Calculated properties

HSE06 hybrid DFT predicts that Bi2Te2O7 [C2/m] has an average volume per atom of 17.4 Å³/atom.
HSE06 hybrid DFT gives the (001) surface of PbSn2S2Se [Cmc21] (8.8 Å film) an IP of 4.88 eV.
BEEF-vdW gives a substitutional Zr impurity at the Ti site (site 1 of 5) in Ti5Ta3N4 [#99] (substituted fraction x = 1/20) a D(E) averaged from about 0.4 eV below to about 0.4 eV above EF of 0.736 states/eV per atom.
GW (G0W0 from PBE) predicts that rock-salt MgSe [Fm-3m] has a calculated band gap of 2.89 eV. Measurements on MgSe (zincblende, F-43m) find a band gap of 4.0 eV.
DFT-LDA predicts that a substitutional Fe impurity at the Rh site (site 2 of 2) in SrRh2P2 [#154] (substituted fraction x = 1/12) (remark: doubtful: it includes the strain energy of another functional's geometry) has a substitutional energy of 0.52 eV.
HSE06+D3(BJ) predicts that a freestanding sheet of BiIn3Te6 [#11] (1 monolayer) (remark: doubtful: it includes the strain energy of another functional's geometry) has a heat of formation of -0.16 eV per atom.
PET-OMat-S (machine-learned potential) predicts that neutral antisite Zr on the Pt sublattice in Zr2PtPdCu2In2 [#115] (relative to the pure elements, supercell of 32 atoms) has a defect formation energy of 3.20 eV.
GGA-PBEsol gives RuRhCo2Ni [#8] a heat of formation of 0.10 eV per atom.
GGA-PBEsol gives a BeZnGe2As4(100) slab [#121] (slab thickness = 8.3 Å) a surface energy per unit area of 1.00 J/m2.
GGA-PBEsol gives a substitutional N impurity at the O site in Sr3AlO [#221] (substituted fraction x = 1/8) a D(E) averaged from about 0.4 eV below to about 0.4 eV above EF of 0.716 states/eV per atom.
GGA-PBEsol predicts that a LaY2Cu(110) slab [#123] (slab thickness = 9.9 Å) has a work function φ of 3.12 eV.
HSE06 hybrid DFT predicts that a cobalt phosphoselenide(100) slab [#14] (slab thickness = 5.5 Å) has an IP of 5.30 eV.